Calculated properties

amorphous Ga-Zn oxide (Ga:Zn = 1:5), Ga atom (neighbours O at 1.81, 1.83 and 1.86 Å; H at 1.64 Å; nearest metal Zn at 2.88 Å; 1.64 Å from the defect) at an O vacancy holding two H (charge +2; as one H on metal and a hydroxyl; the missing O was bonded to 1 Ga and 3 Zn; nearest metals Ga at 1.7 Å, Zn at 2.1 Å, Zn at 2.1 Å, Zn at 2.3 Å and Zn at 3.4 Å)
functional: LAK ΔSCF on r²SCAN geometries
remark: not checked against measurements; a learned potential made the glass; without the cell's charged background, about 0.2 eV higher per unit of positive charge
Ga 2p binding energy relative to the average for gallium in the defect-free film: 0.14 eV

gaseous BCl2(OH), name: dichloro(hydroxy)borane
functional: binary-encounter-Bethe (BEB) theory on G0W0 levels//ωB97X-D3(BJ)
remark: not checked against measurements
kiz (Maxwellian, Te = 2 eV): 1.2e-16 m³/s
kiz (Maxwellian, Te = 3 eV): 1.3e-15 m³/s
kiz (Maxwellian, Te = 5 eV): 1.1e-14 m³/s
kiz (Maxwellian, Te = 10 eV): 6.3e-14 m³/s